Calculated properties

compound & space group & case & functional & result \\
\hline
La1 Ni1 P2 V1 & I-4m2 & - & r2SCAN+rVV10 & N(E) within ~0.4 eV of E$_F$ 0.427 states/eV per atom; spin polarization near E$_F$ 34.78 %; largest single-site spin moment (m$_{max}$) 1.504 μ_B \\
(11-20) Mg1 Si2 Sr1 Zn2 surface & P-3m1 & 8.4-Å-thick slab & GGA-PBEsol & N(E) within ~0.2 eV of E$_F$ 0.151 states/eV per atom \\